Calculated properties

| Formula | System | Theory | Remark | Result |
|---|---|---|---|---|
| α-quartz SiO2(10-10) with 7.6 vicinal silanols per nm² | etch step (*O)SiF3 + HF(g) → *OH + SiF4(g) (HF breaking the last Si-O back bond; once the site has reacted with 2 HF), 1.31 nm² cell | transition-state theory on r²SCAN+rVV10 | this method missed its lab check on barriers | log10 of the rate of crossing the barrier in s⁻¹ (from the gas at 1 Torr, per free site, 250 °C) -3.6; log10 of the rate of crossing the barrier in s⁻¹ (from the gas at 1 Torr, per free site, 600 °C) -1.3; log10 of the rate constant of crossing the barrier in s⁻¹ (from the adsorbed state, 25 °C) -7.8; log10 of the rate constant of crossing the barrier in s⁻¹ (from the adsorbed state, 250 °C) 0.8; log10 of the rate constant of crossing the barrier in s⁻¹ (from the adsorbed state, 600 °C) 5.4 |
| hydroxylated α-Al2O3(0001) (15.3 bridging OH nm⁻²) | reaction O-H* + BMe3 → O-BMe2* + CH4 (first ligand exchange), 1.37 nm² cell | transition-state theory on RPBE//r²SCAN+rVV10 | r2SCAN+rVV10 missed its lab check on barriers | log10 of the rate of crossing the barrier in s⁻¹ (from the gas at 1 Torr, per free site, 100 °C) -30.6; log10 of the rate of crossing the barrier in s⁻¹ (from the gas at 1 Torr, per free site, 200 °C) -24.4; log10 of the rate of crossing the barrier in s⁻¹ (from the gas at 1 Torr, per free site, 300 °C) -20.3; log10 of the rate of crossing the barrier in s⁻¹ (from the gas at 1 Torr, per free site, 400 °C) -17.4 |
| GaN (0001) terminated by OH on 75% of the top Ga sites and H2O on the other 25% | reaction O-H* + TiCl4 → O-TiCl3* + HCl (first ligand exchange), 1.05 nm² cell | transition-state theory on rev-vdW-DF2//r²SCAN+rVV10 | r2SCAN+rVV10 missed its lab check on barriers; a higher saddle may lie on the way; other bonds change too; the polar slab has an unscreened field; the saddle may be that of another motion | log10 of the rate of crossing the barrier in s⁻¹ (from the gas at 1 Torr, per free site, 200 °C) -0.7; log10 of the rate of crossing the barrier in s⁻¹ (from the gas at 1 Torr, per free site, 300 °C) -0.4; log10 of the rate of crossing the barrier in s⁻¹ (from the gas at 1 Torr, per free site, 400 °C) -0.2; log10 of the rate constant of crossing the barrier in s⁻¹ (from the adsorbed state, 100 °C) -4.3; log10 of the rate constant of crossing the barrier in s⁻¹ (from the adsorbed state, 200 °C) -0.5; log10 of the rate constant of crossing the barrier in s⁻¹ (from the adsorbed state, 300 °C) 2.0 |
| 4H-SiC(0001) surface with each topmost Si atom terminated by one H atom | etch step (*C)3Si• + CH3Cl(g) → (*C)3SiCl + CH3(g) (the dangling bond taking Cl from CH3Cl), 0.98 nm² cell | transition-state theory on rev-vdW-DF2//r²SCAN+rVV10 | r2SCAN+rVV10 missed its lab check on barriers; on the hexagonally stacked one of this polytype's two terraces; semilocal DFT tends to lower or remove radicals' barriers | log10 of the rate of crossing the barrier in s⁻¹ (from the gas at 1 Torr, per free site, 250 °C) 4.4; log10 of the rate of crossing the barrier in s⁻¹ (from the gas at 1 Torr, per free site, 600 °C) 4.2 |
| clean GaAs(110) | reaction GeH4(g) → GeH3* + H* (dissociative adsorption; GeH3 goes to the Ga atom and H to the As atom) at two bonded surface atoms (bare Ga and bare As), 1.35 nm² cell | transition-state theory on ωB97M-V//r²SCAN+rVV10 | r2SCAN+rVV10 missed its lab check on barriers | log10 of the rate of crossing the barrier in s⁻¹ (from the gas at 1 Torr, per free site, 400 °C) -4.7; log10 of the rate of crossing the barrier in s⁻¹ (from the gas at 1 Torr, per free site, 550 °C) -3.1; log10 of the rate of crossing the barrier in s⁻¹ (from the gas at 1 Torr, per free site, 700 °C) -2.0; log10 of the rate constant of crossing the barrier in s⁻¹ (from the adsorbed state, 400 °C) 2.1; log10 of the rate constant of crossing the barrier in s⁻¹ (from the adsorbed state, 550 °C) 4.0; log10 of the rate constant of crossing the barrier in s⁻¹ (from the adsorbed state, 700 °C) 5.3 |
| clean InAs(001)-β2(2×4) | reaction H2S(g) → SH* + H* (dissociative adsorption) at the two atoms of one dimer (bare As and bare As), the dimer is a top one, 2.96 nm² cell | transition-state theory on r²SCAN+rVV10 | this method missed its lab check on barriers; the saddle may be that of another motion | log10 of the rate of crossing the barrier in s⁻¹ (from the gas at 1 Torr, per free site, 400 °C) -2.4; log10 of the rate of crossing the barrier in s⁻¹ (from the gas at 1 Torr, per free site, 550 °C) -1.5; log10 of the rate of crossing the barrier in s⁻¹ (from the gas at 1 Torr, per free site, 700 °C) -0.9; log10 of the rate constant of crossing the barrier in s⁻¹ (from an intermediate, 400 °C) 1.6; log10 of the rate constant of crossing the barrier in s⁻¹ (from an intermediate, 550 °C) 3.5; log10 of the rate constant of crossing the barrier in s⁻¹ (from an intermediate, 700 °C) 4.8 |
| Ge(100)-(2×1), with one H on each dimer atom | etch step (*Ge)2Ge(OH)2 + H2O(g) → (*Ge)Ge(OH)3 + *GeH (H2O breaking the Ge-Ge back bond; once the site has reacted with 1 H2O), 1.28 nm² cell | transition-state theory on r²SCAN+rVV10 | this method missed its lab check on barriers | log10 of the rate of crossing the barrier in s⁻¹ (from the gas at 1 Torr, per free site, 25 °C) -13.9; log10 of the rate of crossing the barrier in s⁻¹ (from the gas at 1 Torr, per free site, 250 °C) -6.8; log10 of the rate of crossing the barrier in s⁻¹ (from the gas at 1 Torr, per free site, 600 °C) -2.8; log10 of the rate constant of crossing the barrier in s⁻¹ (from the adsorbed state, 25 °C) -11.0; log10 of the rate constant of crossing the barrier in s⁻¹ (from the adsorbed state, 250 °C) -0.6; log10 of the rate constant of crossing the barrier in s⁻¹ (from the adsorbed state, 600 °C) 4.9 |
| Si0.5Ge0.5(100) 2×1 with a single Cl bonded to each dimer atom | etch step (*Si)SiCl3 + Cl(g) → *Si• + SiCl4(g) (Cl• breaking the last Si-Si back bond; once the site has reacted with 2 Cl2), at a site where one Si atom starts bonded to Cl at 2.05, Cl at 2.06, Cl at 2.06, Si at 2.46 Å, 1.22 nm² cell | transition-state theory on RPBE//r²SCAN+rVV10 | r2SCAN+rVV10 missed its lab check on barriers; includes the strain of a crowded layer; one random arrangement of the alloy; semilocal DFT tends to lower or remove radicals' barriers; without the halogen atom's spin-orbit coupling | log10 of the rate of crossing the barrier in s⁻¹ (from the gas at 1 Torr, per free site, 25 °C) -1.2; log10 of the rate of crossing the barrier in s⁻¹ (from the gas at 1 Torr, per free site, 250 °C) 1.1; log10 of the rate of crossing the barrier in s⁻¹ (from the gas at 1 Torr, per free site, 600 °C) 2.4 |
| (0001) surface of β-Si3N4 terminated by Cl (6.0 nm⁻²) and NH (6.0 nm⁻²) | etch step (*N)SiCl3 + HCl(g) → *NH + SiCl4(g) (HCl breaking the last Si-N back bond; once the site has reacted with 2 HCl), 1.50 nm² cell | transition-state theory on HSE06-D3(BJ)//r²SCAN+rVV10 | r2SCAN+rVV10 missed its lab check on barriers; includes the strain of a crowded layer | log10 of the rate of crossing the barrier in s⁻¹ (from the gas at 1 Torr, per free site, 25 °C) -17.7; log10 of the rate of crossing the barrier in s⁻¹ (from the gas at 1 Torr, per free site, 250 °C) -9.1; log10 of the rate of crossing the barrier in s⁻¹ (from the gas at 1 Torr, per free site, 600 °C) -4.5; log10 of the rate constant of crossing the barrier in s⁻¹ (from the adsorbed state, 25 °C) -11.7; log10 of the rate constant of crossing the barrier in s⁻¹ (from the adsorbed state, 250 °C) -2.1 |
| otherwise H-covered Si(110) | reaction SiH2Cl2(g) → SiH2Cl* + Cl* (dissociative adsorption) at two top atoms that face each other across a trough (bare Si and bare Si), 1.25 nm² cell | transition-state theory on HSE06-D3(BJ)//r²SCAN+rVV10 | r2SCAN+rVV10 missed its lab check on barriers; a lower path may exist | log10 of the rate of crossing the barrier in s⁻¹ (from the gas at 1 Torr, per free site, 400 °C) 1.6; log10 of the rate of crossing the barrier in s⁻¹ (from the gas at 1 Torr, per free site, 600 °C) 1.7; log10 of the rate of crossing the barrier in s⁻¹ (from the gas at 1 Torr, per free site, 800 °C) 1.8; log10 of the rate of crossing the barrier in s⁻¹ (from the gas at 1 Torr, per free site, 1000 °C) 1.8; log10 of the rate constant of crossing the barrier in s⁻¹ (from the adsorbed state, 400 °C) 9.1; log10 of the rate constant of crossing the barrier in s⁻¹ (from the adsorbed state, 600 °C) 9.7 |
| bare NiO(100) | etch step CH3F(g) → CH3 (on 1 Ni) + F (on 1 Ni) (CH3F breaking its C-F bond), 1.38 nm² cell | transition-state theory on HSE06-D3(BJ)//r²SCAN+rVV10 | not checked against measurements; no Hubbard U | log10 of the rate of crossing the barrier in s⁻¹ (from the gas at 1 Torr, per free site, 25 °C) -38.9; log10 of the rate of crossing the barrier in s⁻¹ (from the gas at 1 Torr, per free site, 250 °C) -20.6; log10 of the rate of crossing the barrier in s⁻¹ (from the gas at 1 Torr, per free site, 600 °C) -10.6; log10 of the rate constant of crossing the barrier in s⁻¹ (from the adsorbed state, 25 °C) -33.5; log10 of the rate constant of crossing the barrier in s⁻¹ (from the adsorbed state, 250 °C) -13.2; log10 of the rate constant of crossing the barrier in s⁻¹ (from the adsorbed state, 600 °C) -2.3 |
| InP (111)A (clean, 2x2 reconstruction) | reaction H2S(g) → SH* + H* (dissociative adsorption; SH goes to the In atom and H to the P atom) at two bonded surface atoms (bare In and bare P), 1.80 nm² cell | transition-state theory on rev-vdW-DF2//r²SCAN+rVV10 | r2SCAN+rVV10 missed its lab check on barriers | log10 of the rate of crossing the barrier in s⁻¹ (from the gas at 1 Torr, per free site, 400 °C) 2.1; log10 of the rate of crossing the barrier in s⁻¹ (from the gas at 1 Torr, per free site, 550 °C) 2.2; log10 of the rate of crossing the barrier in s⁻¹ (from the gas at 1 Torr, per free site, 700 °C) 2.4; log10 of the rate constant of crossing the barrier in s⁻¹ (from the adsorbed state, 400 °C) 9.2; log10 of the rate constant of crossing the barrier in s⁻¹ (from the adsorbed state, 550 °C) 9.7; log10 of the rate constant of crossing the barrier in s⁻¹ (from the adsorbed state, 700 °C) 10.0 |
| diamond(111), with one H on each top C atom | etch step (*C)3CH + HF(g) → (*C)2CHF + *CH (HF breaking the C-C back bond), 0.88 nm² cell | transition-state theory on rev-vdW-DF2//r²SCAN+rVV10 | r2SCAN+rVV10 missed its lab check on barriers | log10 of the rate of crossing the barrier in s⁻¹ (from the gas at 1 Torr, per free site, 25 °C) -88.0; log10 of the rate of crossing the barrier in s⁻¹ (from the gas at 1 Torr, per free site, 250 °C) -49.1; log10 of the rate of crossing the barrier in s⁻¹ (from the gas at 1 Torr, per free site, 600 °C) -28.3; log10 of the rate constant of crossing the barrier in s⁻¹ (from the adsorbed state, 25 °C) -81.7 |
| hydroxylated wurtzite ZnO(0001) (5.6 bridging OH nm⁻²) | reaction O-Ga(NMe2)2* + H2O → O-Ga(NMe2)(OH)* + HNMe2 (co-reactant's ligand exchange; following O-H* + Ga(NMe2)3 → O-Ga(NMe2)2* + HNMe2; the grafted Ga is bonded to one O and one OH of the surface), 1.08 nm² cell | transition-state theory on RPBE//r²SCAN+rVV10 | r2SCAN+rVV10 missed its lab check on barriers; a higher saddle may lie on the way; a lower path may exist; the barrier may be largely the molecule's release from another site; the polar slab has an unscreened field | log10 of the rate of crossing the barrier in s⁻¹ (from the gas at 1 Torr, per free site, 300 °C) -1.7; log10 of the rate of crossing the barrier in s⁻¹ (from the gas at 1 Torr, per free site, 400 °C) -1.1; log10 of the rate constant of crossing the barrier in s⁻¹ (from the adsorbed state, 100 °C) -0.2; log10 of the rate constant of crossing the barrier in s⁻¹ (from the adsorbed state, 200 °C) 2.7; log10 of the rate constant of crossing the barrier in s⁻¹ (from the adsorbed state, 300 °C) 4.6; log10 of the rate constant of crossing the barrier in s⁻¹ (from the adsorbed state, 400 °C) 5.9 |
| bare tetragonal SrTiO3(001), SrO-ended | etch step CF4(g) → CF3 (on 1 O and 1 Sr) + F (on 4 Sr and 1 Ti), with the surface's Ti-O, Sr-O and Sr-O parted (CF4 breaking its C-F bond), 1.21 nm² cell | transition-state theory on ωB97M-V//r²SCAN+rVV10 | not checked against measurements | log10 of the rate of crossing the barrier in s⁻¹ (from the gas at 1 Torr, per free site, 25 °C) -21.6; log10 of the rate of crossing the barrier in s⁻¹ (from the gas at 1 Torr, per free site, 250 °C) -11.3; log10 of the rate of crossing the barrier in s⁻¹ (from the gas at 1 Torr, per free site, 600 °C) -5.6; log10 of the rate constant of crossing the barrier in s⁻¹ (from the adsorbed state, 25 °C) -15.5; log10 of the rate constant of crossing the barrier in s⁻¹ (from the adsorbed state, 250 °C) -3.7; log10 of the rate constant of crossing the barrier in s⁻¹ (from the adsorbed state, 600 °C) 2.7 |
| clean AlSb(110) | reaction SiH4(g) → SiH3* + H* (dissociative adsorption; SiH3 goes to the Sb atom and H to the Al atom) at two bonded surface atoms (bare Al and bare Sb), 1.61 nm² cell | transition-state theory on r²SCAN+rVV10 | this method missed its lab check on barriers | log10 of the rate of crossing the barrier in s⁻¹ (from the gas at 1 Torr, per free site, 400 °C) -2.4; log10 of the rate of crossing the barrier in s⁻¹ (from the gas at 1 Torr, per free site, 550 °C) -1.4; log10 of the rate of crossing the barrier in s⁻¹ (from the gas at 1 Torr, per free site, 700 °C) -0.7; log10 of the rate constant of crossing the barrier in s⁻¹ (from the adsorbed state, 400 °C) 4.2; log10 of the rate constant of crossing the barrier in s⁻¹ (from the adsorbed state, 550 °C) 5.6; log10 of the rate constant of crossing the barrier in s⁻¹ (from the adsorbed state, 700 °C) 6.6 |
| In0.5Ga0.5As(110) (clean surface) | etch step *AsH + HF(g) → F (on 1 Ga) + *AsH-H (HF splitting its H-F bond; once the site has reacted with 1 HF), 1.46 nm² cell | transition-state theory on rev-vdW-DF2//r²SCAN+rVV10 | not checked against measurements; a lower path may exist; the alloy is an ordered stand-in | log10 of the rate of crossing the barrier in s⁻¹ (from the gas at 1 Torr, per free site, 250 °C) 0.1; log10 of the rate of crossing the barrier in s⁻¹ (from the gas at 1 Torr, per free site, 600 °C) 1.8; log10 of the rate constant of crossing the barrier in s⁻¹ (from the adsorbed state, 25 °C) -8.2; log10 of the rate constant of crossing the barrier in s⁻¹ (from the adsorbed state, 250 °C) 1.7; log10 of the rate constant of crossing the barrier in s⁻¹ (from the adsorbed state, 600 °C) 7.0 |
| pristine rutile SnO2(110) | etch step PF3(g) → F (on 1 Sn) + PF2 (on 1 O and 1 Sn) (PF3 breaking its P-F bond), 1.29 nm² cell | transition-state theory on r²SCAN+rVV10 | not checked against measurements; sensitive to the slab's thickness | log10 of the rate of crossing the barrier in s⁻¹ (from the gas at 1 Torr, per free site, 600 °C) 3.6; log10 of the rate constant of crossing the barrier in s⁻¹ (from the adsorbed state, 25 °C) 6.8; log10 of the rate constant of crossing the barrier in s⁻¹ (from the adsorbed state, 250 °C) 9.1; log10 of the rate constant of crossing the barrier in s⁻¹ (from the adsorbed state, 600 °C) 10.4 |
| hydroxylated β-Ga2O3(010), with 5.8 terminal OH and 5.8 bridging OH per nm² | reaction OH* + MeOH → OMe* + H2O (surface group's replacement), 1.37 nm² cell | transition-state theory on r²SCAN+rVV10 | not checked against measurements; the barrier may be largely the molecule's release from another site; the products lie above the transition state | log10 of the rate of crossing the barrier in s⁻¹ (from the gas at 1 Torr, per free site, 200 °C) 4.7; log10 of the rate of crossing the barrier in s⁻¹ (from the gas at 1 Torr, per free site, 300 °C) 4.1; log10 of the rate of crossing the barrier in s⁻¹ (from the gas at 1 Torr, per free site, 400 °C) 3.6; log10 of the rate constant of crossing the barrier in s⁻¹ (from the adsorbed state, 100 °C) 4.5; log10 of the rate constant of crossing the barrier in s⁻¹ (from the adsorbed state, 200 °C) 6.2; log10 of the rate constant of crossing the barrier in s⁻¹ (from the adsorbed state, 300 °C) 7.3 |
| fivefold site on the (100) surface of ScF3 | ligand transfer F* + SiCl4 → Cl* + SiFCl3, which hands Cl to a top Sc atom (originally bonded to 5 F), 1.62 nm² cell | transition-state theory on HSE06-D3(BJ)//r²SCAN+rVV10 | r2SCAN+rVV10 missed its lab check on barriers | log10 of the rate of crossing the barrier in s⁻¹ (from the gas at 1 Torr, per free site, 150 °C) 3.4; log10 of the rate of crossing the barrier in s⁻¹ (from the gas at 1 Torr, per free site, 250 °C) 2.9; log10 of the rate of crossing the barrier in s⁻¹ (from the gas at 1 Torr, per free site, 350 °C) 2.5; log10 of the rate constant of crossing the barrier in s⁻¹ (from the adsorbed state, 150 °C) 7.3; log10 of the rate constant of crossing the barrier in s⁻¹ (from the adsorbed state, 250 °C) 8.1; log10 of the rate constant of crossing the barrier in s⁻¹ (from the adsorbed state, 350 °C) 8.7 |
| amorphous AlOF (a-AlOF) | ligand transfer F* + Zn(CH3)2 → CH3* + ZnF(CH3), which hands CH3 to a top Al atom (originally bonded to 4 F and 2 O), 1.39 nm² cell | transition-state theory on rev-vdW-DF2//r²SCAN+rVV10 | r2SCAN+rVV10 missed its lab check on barriers; a higher saddle may lie on the way; a lower path may exist; one site of one small amorphous model; the barrier may be largely the molecule's release from another site; the products lie above the transition state; the starting site has a lower form | log10 of the rate of crossing the barrier in s⁻¹ (from the gas at 1 Torr, per free site, 150 °C) -9.2; log10 of the rate of crossing the barrier in s⁻¹ (from the gas at 1 Torr, per free site, 250 °C) -7.3; log10 of the rate of crossing the barrier in s⁻¹ (from the gas at 1 Torr, per free site, 350 °C) -6.0; log10 of the rate constant of crossing the barrier in s⁻¹ (from the adsorbed state, 150 °C) -1.2; log10 of the rate constant of crossing the barrier in s⁻¹ (from the adsorbed state, 250 °C) 1.3; log10 of the rate constant of crossing the barrier in s⁻¹ (from the adsorbed state, 350 °C) 3.1 |
| clean AlN(10-10) | reaction C3H8(g) → CH(CH3)2* + H* (dissociative adsorption; CH(CH3)2 goes to the Al atom and H to the N atom) at two bonded surface atoms (bare Al and bare N), 1.23 nm² cell | transition-state theory on r²SCAN+rVV10 | this method missed its lab check on barriers | log10 of the rate of crossing the barrier in s⁻¹ (from the gas at 1 Torr, per free site, 1100 °C) 1.2; log10 of the rate of crossing the barrier in s⁻¹ (from the gas at 1 Torr, per free site, 1350 °C) 1.4; log10 of the rate of crossing the barrier in s⁻¹ (from the gas at 1 Torr, per free site, 1600 °C) 1.6; log10 of the rate constant of crossing the barrier in s⁻¹ (from the adsorbed state, 1100 °C) 9.9; log10 of the rate constant of crossing the barrier in s⁻¹ (from the adsorbed state, 1350 °C) 10.4; log10 of the rate constant of crossing the barrier in s⁻¹ (from the adsorbed state, 1600 °C) 10.7 |
| pristine Ru(0001) surface | etch step CHF3(g) → CHF2 (on 2 Ru) + F (on 1 Ru) (CHF3 breaking its C-F bond), 1.01 nm² cell | transition-state theory on RPBE//r²SCAN+rVV10 | not checked against measurements; a lower path may exist; its electronic state is in doubt | log10 of the rate of crossing the barrier in s⁻¹ (from the gas at 1 Torr, per free site, 25 °C) -30.8; log10 of the rate of crossing the barrier in s⁻¹ (from the gas at 1 Torr, per free site, 250 °C) -16.3; log10 of the rate of crossing the barrier in s⁻¹ (from the gas at 1 Torr, per free site, 600 °C) -8.3 |
| ZrF4(100) in the β phase | ligand transfer F* + HBr → Br* + HF, which hands Br to a top Zr atom (originally bonded to 6 F), 1.54 nm² cell | transition-state theory on RPBE//r²SCAN+rVV10 | r2SCAN+rVV10 missed its lab check on barriers; a barrierless path may exist | log10 of the rate of crossing the barrier in s⁻¹ (from the gas at 1 Torr, per free site, 150 °C) -4.8; log10 of the rate of crossing the barrier in s⁻¹ (from the gas at 1 Torr, per free site, 250 °C) -3.5; log10 of the rate of crossing the barrier in s⁻¹ (from the gas at 1 Torr, per free site, 350 °C) -2.6 |